Task: estimate the r2SCAN+D3(BJ) result for monoclinic Y2HfTiN2O4 (space group C2, no. 5) (remark: doubtful: the cell and its end members may not have kept one structure).
Answer: mixing energy relative to YTiNO2 and YHfNO2 in the I212121 structure 8.461 meV/atom